Calculated properties

Within optB88-vdW//rev-vdW-DF2, the reaction CHCCHC* → CCHC* + CH* on Rh(111) (remark: not checked against measurements) is found to have a reaction energy at infinite separation of the adsorbed species of 0.11 eV.
Within rev-vdW-DF2//r2SCAN+rVV10, the reaction H* + H* → H2(g) (recombinative desorption; both atoms leave one Si atom) with both atoms from the first of two neighbouring top atoms that aren't dimerised (SiH-H and SiH-H) on H-covered Si(001)-2×1, strained by −1.5% in its plane (2.29 nm² cell) (remark: not checked against measurements) is found to have a ΔE_rxn (separated products) of 1.46 eV, an E_rxn, adsorbed final state, no desorption of 1.41 eV and an E_des (product) of 0.05 eV.
decomposition of adsorbed SiCl2CH3 to adsorbed CH3 and adsorbed SiCl2 on Ni/Si-terminated NiSi(111) was studied in r2SCAN+rVV10//rev-vdW-DF2 (remark: not checked against measurements), where its reaction energy at infinite separation of the adsorbed species equals -0.52 eV.
Within optB88-vdW//rev-vdW-DF2, the elementary step CH3CH* + * → CH3* + CH* on Mo(111) (remark: not checked against measurements) is found to have a reaction energy at infinite separation of the adsorbed species of -0.49 eV.
Within rev-vdW-DF2//r2SCAN+rVV10, the reaction [C2H3O2]* + Ru(tmm)(CO)3 → [C2H3O2]Ru(tmm)(CO)2* + CO (Ru(tmm)(CO)3 = tricarbonyl(trimethylenemethane)ruthenium) at a full inhibitor layer of acetic acid (bound by AcOH + NH2* → C2H3O2* + NH3; 4.3 per nm²), less one molecule per cell, on a-Si3N4 surface bearing 4.3 NH2 groups and 4.3 NH groups per nm² (1.16 nm² supercell) (remark: not checked against measurements; its edge-sharing tetrahedra may be unusually reactive; one patch of a glass that a learned potential made; the slab has a lower form) is found to have a reaction energy from the separated reactants to the adsorbed products of 0.73 eV and a net reaction energy with reactants and products at infinite separation of 1.00 eV.
Within RPBE//rev-vdW-DF2, the surface reaction CH3NHCH_ads → CH3NHC_ads + H_ads on single-crystal Ru(0001) (remark: not checked against measurements) is found to have a reaction energy at infinite separation of the adsorbed species of -0.60 eV.
The reaction O-H* + MoCp2H2 → O-MoH2(C5H5)* + CpH (MoCp2H2 = bis(cyclopentadienyl)dihydridomolybdenum) on TiN(111) with a full monolayer of O at the next-layer N lattice sites and 1/3 ML H bonded to O (0.93 nm² supercell) was studied in RPBE//r2SCAN+rVV10 (remark: not checked against measurements; the gaseous product is hardly bound there), where its reaction energy from the separated reactants to the adsorbed products equals 2.42 eV.
Within r2SCAN+rVV10, the reaction HCOOH → CHO2* + H* (by C-H scission) on bare Cu(111) (0.88 nm² cell) (remark: not checked against measurements) is found to have a reaction energy from the separated reactants to the adsorbed products of -0.38 eV.
dissociation of adsorbed SiHCl3 into SiCl3* and H* on Si-terminated t-MoSi2(112) (tetragonal) was studied in r2SCAN+rVV10//rev-vdW-DF2 (remark: not checked against measurements), where its reaction energy at infinite separation of the adsorbed species equals -1.36 eV.
The reaction Ta(NMe2)5 → Ta(NMe2)4* + NMe2* (Ta(NMe2)5 = pentakis(dimethylamido)tantalum) on amorphous Al2O3 with 7.2 OH per nm² (1.11 nm² cell) was studied in ωB97M-V//r2SCAN+rVV10 (remark: not checked against measurements; one patch of a glass that a learned potential made; other bonds change too; the slab has a lower form), where its energy change from isolated reactants to adsorbed products, surface annealed equals -2.14 eV.
NiI2* -> NiI* + I* on δ-Ni2Si(100) with Ni termination, in the b < a < c setting was studied in r2SCAN+rVV10//rev-vdW-DF2 (remark: this method puts whole depositions too far uphill), where its reaction energy at infinite separation of the adsorbed species equals -0.35 eV.
The reaction O-H* + Mo(cht)(CO)3 → O-Mo(CO)3(cht·H)* (Mo(cht)(CO)3 = tricarbonyl(cycloheptatriene)molybdenum) on amorphous SiO2 with 4.1 OH/nm² (1.45 nm² supercell) was studied in rev-vdW-DF2//r2SCAN+rVV10 (remark: not checked against measurements; one patch of a glass that a learned potential made; the slab has a lower form), where its reaction energy from the separated reactants to the adsorbed products equals -1.01 eV.
Within r2SCAN on r2SCAN+rVV10 geometries, the reaction B-O + NH3 → B-NH2 + H-O of one molecule with one B-O bond in BPSG dielectric containing three boron and two phosphorus atoms per 14 silicon atoms (represented by Si28B6P4O75) (attack on B with 3 O ligands, at one bond of length 1.37 Å selected for a low TS, leaving O attached to 1 B and 1 Si at 144° relative to the bond) (remark: the same calculation in r2SCAN+rVV10 missed its lab check on reaction energies; the glass is a bond-switching model) is found to have a reaction energy ΔE referenced to the isolated molecule and the bare glass, negative if favorable of 0.52 eV.
the elementary step CHNH2* + * → NH2* + CH* on W(110) was studied in optB88-vdW//rev-vdW-DF2 (remark: not checked against measurements), where its reaction energy at infinite separation of the adsorbed species equals -1.57 eV.
the surface reaction CH3_ads → CH2_ads + H_ads on single-crystal Ir(211) was studied in r2SCAN+rVV10//rev-vdW-DF2 (remark: not checked against measurements), where its reaction energy at infinite separation of the adsorbed species equals -0.48 eV.
the decomposition of adsorbed SiCl3OC(CH3)(CHC(CH3)(O)) to adsorbed acetylacetonate and adsorbed SiCl3 on the silicon-terminated (111) surface of NiSi2 (acac: acetylacetonate) was studied in r2SCAN+rVV10//rev-vdW-DF2 (remark: not checked against measurements; a lower, chelated state may have been missed), where its reaction energy at infinite separation of the adsorbed species equals -0.13 eV.
the reaction Al(iPr-amd)(C2H5)2* → Al(C2H5)2* + iPr-amd* on Al/Ni-terminated NiAl(110) (iPr-amd: N,N'-diisopropylacetamidinate) was studied in r2SCAN+rVV10//rev-vdW-DF2 (remark: this method puts whole depositions too far uphill), where its reaction energy at infinite separation of the adsorbed species equals -0.39 eV.
Within rev-vdW-DF2//r2SCAN+rVV10, the reaction HfCl4 → HfCl3* + Cl* at a full inhibitor layer of trimethoxy(propyl)silane (bound by Si(nPr)(OMe)3 + H* → SiC5H13O2* + CH4O; 2.5 per nm²) on amorphous HfO2 with 6.7 OH/nm² (1.19 nm² supercell) (remark: not checked against measurements; in the adsorbed product the ligand only bridges to the surface; one patch of a glass that a learned potential made) is found to have a reaction energy from the separated reactants to the adsorbed products of -1.01 eV.
Within RPBE//rev-vdW-DF2, Mo(NH)Cl2_ads → MoCl2_ads + NH_ads on Mo2N(001) (β phase, Mo/N surface termination) (remark: this method puts whole depositions too far uphill) is found to have a reaction energy at infinite separation of the adsorbed species of -0.06 eV.
the fragmentation of BHOCH(CH2N(CH3)2)(CH3) adsorbed on Ni(111) into the surface species BH and 1-(dimethylamino)propan-2-olate (dmap: 1-dimethylamino-2-propoxide) was studied in r2SCAN+rVV10//rev-vdW-DF2 (remark: not checked against measurements), where its reaction energy at infinite separation of the adsorbed species equals 0.34 eV.
Within RPBE//rev-vdW-DF2, the reaction EtCpH* → (EtCp)* + H* on Ru/Si-terminated CsCl-type RuSi(110) (EtCpH: 1-ethylcyclopentadiene) (remark: not checked against measurements) is found to have a reaction energy at infinite separation of the adsorbed species of 0.28 eV.
Within optB88-vdW//rev-vdW-DF2, the elementary step acac* → CH3C(O)CHC(CH2)O* + H* on Al3Sc(111) terminated by both Al and Sc (acac: acetylacetonate) (remark: not checked against measurements) is found to have a reaction energy at infinite separation of the adsorbed species of -0.10 eV.
Ta(CH3)3Cl* → Ta(CH3)2Cl* + CH3* on Al-terminated Al3Ta(110) was studied in RPBE//rev-vdW-DF2 (remark: this method puts whole depositions too far uphill), where its reaction energy at infinite separation of the adsorbed species equals -0.01 eV.
decomposition of surface-bound SiCl to Cl* and Si* on Si-terminated CoSi2 (111) was studied in r2SCAN+rVV10//rev-vdW-DF2 (remark: not checked against measurements), where its reaction energy at infinite separation of the adsorbed species equals 0.38 eV.
the reaction Ti(cyclo[CCHCHCHCHCH])* → Ti* + cyclo[CCHCHCHCHCH]* on Si-terminated C54-TiSi2(111) was studied in optB88-vdW//rev-vdW-DF2 (remark: this method puts whole depositions too far uphill), where its reaction energy at infinite separation of the adsorbed species equals 0.93 eV.
the reaction CH3CH2CH2CH2* → CH3CH2CH2CH* + H* on Co/Si-terminated CoSi(100) was studied in RPBE//rev-vdW-DF2 (remark: not checked against measurements), where its reaction energy at infinite separation of the adsorbed species equals 0.39 eV.
SiHN(CH3)2(a) → N(CH3)2(a) + SiH(a) at the Si-terminated WSi2(112) surface, tetragonal polymorph was studied in RPBE//rev-vdW-DF2 (remark: not checked against measurements; the surface itself rearranges), where its reaction energy at infinite separation of the adsorbed species equals -0.23 eV.
Within rev-vdW-DF2, the reaction Al(dmap)I* → AlI* + dmap* on Al-terminated θ-CuAl2(001) (dmap: 1-dimethylamino-2-propoxide) (remark: this method puts whole depositions too far uphill) is found to have a reaction energy at infinite separation of the adsorbed species of 0.30 eV.
conversion of the ring species cyclo[CCH2CH2CHCHCHCH2CH]* to cyclo[CCCH2CH2CHCHCHCH2]* with release of H* onto Al/Ir-terminated IrAl(110) was studied in RPBE//rev-vdW-DF2 (remark: not checked against measurements), where its reaction energy at infinite separation of the adsorbed species equals -0.62 eV.
the carbon-depositing step CCCC* → CCC* + C* on silicon-terminated TaSi2(10-12) was studied in optB88-vdW//rev-vdW-DF2 (remark: not checked against measurements; the surface itself rearranges), where its reaction energy at infinite separation of the adsorbed species equals 0.45 eV.